{"formula": "Na₂NbO₆Ta", "sg": "#146", "xc": "SevenNet-l3i5+D3(BJ) (machine-learned potential)", "E_f [eV per atom]": -2.58}
{"formula": "wüstite (FeO)", "case": "started as R-3m", "experiment": "formation enthalpy = -271.9 kJ/mol (298 K)", "xc": "GGA-PBE", "E_f [eV per atom]": -0.87}
{"formula": "Al₅Co₂MnNiPt", "sg": "#6", "xc": "GGA-PBE", "remark": "doubtful: it includes the strain energy of another functional's geometry", "E_f [eV per atom]": -0.57}
{"formula": "AuCu3-type MgPd₃", "xc": "MACE-MPA-0 (machine-learned potential)", "E_f [eV per atom]": -0.48}
{"formula": "C₅TaTi₄", "sg": "#139", "xc": "GGA-PBEsol", "E_f [eV per atom]": -0.91}
{"formula": "CSSn₂", "sg": "#194", "xc": "LAK", "remark": "doubtful: it includes the strain energy of another functional's geometry", "E_f [eV per atom]": 0.64}
{"formula": "ScNbH2", "sg": "Pmmm", "xc": "GGA-PBEsol", "E_f [eV per atom]": -0.42}
{"formula": "Ca₂CeS₆W", "sg": "#123", "xc": "r²SCAN", "remark": "doubtful: it includes the strain energy of another functional's geometry", "E_f [eV per atom]": -1.22}
{"formula": "AgCo₄Rh", "sg": "#174", "xc": "GGA-PBE", "E_f [eV per atom]": 0.22}
{"formula": "YAlO3", "sg": "I4/mcm", "experiment": "YAlO3 (perovskite, Pnma): formation enthalpy = -1813.4 kJ/mol (298 K)", "xc": "r²SCAN", "E_f [eV per atom]": -3.60}
{"formula": "NZr", "sg": "#194", "case": "started as P-3m1", "experiment": "NZr (Fm-3m): formation enthalpy = -365.3 kJ/mol (298.15 K)", "xc": "GGA-PBE", "E_f [eV per atom]": -1.76}
{"formula": "Sr2HfSnO6", "sg": "Fm-3m", "xc": "GGA-PBEsol", "E_f [eV per atom]": -2.85}
{"formula": "rutile-type O₂W", "experiment": "O2W (P21/c): formation enthalpy = -590.1 kJ/mol", "xc": "WC", "remark": "doubtful: it includes the strain energy of another functional's geometry", "E_f [eV per atom]": -2.09}
{"formula": "inverse perovskite AlNSc₃", "xc": "DFT-LDA", "E_f [eV per atom]": -1.40}
{"formula": "Cd₂SeSnTe₂", "sg": "#164", "xc": "PET-OMat-S (machine-learned potential)", "E_f [eV per atom]": -0.34}
{"formula": "Hf₂O₈TiZr", "sg": "#25", "xc": "RPBE", "remark": "doubtful: it includes the strain energy of another functional's geometry", "E_f [eV per atom]": -3.03}
{"formula": "anatase HfO2", "sg": "I41/amd", "experiment": "HfO2 (phase not stated): formation enthalpy = -271 kcal/mol, or -3.92 eV/atom (298 K)", "xc": "SCAN", "E_f [eV per atom]": -3.89}
{"formula": "CoO₅V₂", "sg": "#9", "xc": "PBE+U", "E_f [eV per atom]": -2.18}
{"formula": "AgCuO₆V₂", "sg": "#63", "xc": "PBE+U", "E_f [eV per atom]": -1.59}
{"formula": "Nb2MoSi6", "sg": "C222", "xc": "GGA-PBEsol", "E_f [eV per atom]": -0.63}
{"formula": "O₂Si", "sg": "#74", "experiment": "O2Si (phase not stated): formation enthalpy = -911 kJ/mol (298 K, crystalline)", "xc": "GGA-PBEsol", "E_f [eV per atom]": -2.88}
{"formula": "Fe2CoAl", "sg": "P4/mmm", "xc": "DFT-LDA", "remark": "doubtful: it includes the strain energy of another functional's geometry", "E_f [eV per atom]": -0.14}
{"formula": "Al₃P₂Sb", "sg": "#9", "xc": "revTPSS", "remark": "doubtful: it includes the strain energy of another functional's geometry", "E_f [eV per atom]": -0.38}
{"formula": "2H-SiC", "sg": "P63mc", "case": "started as wurtzite", "experiment": "SiC (cubic, F-43m): formation enthalpy = -66.9 kJ/mol (298 K)", "xc": "MS2", "remark": "doubtful: it includes the strain energy of another functional's geometry", "E_f [eV per atom]": -0.27}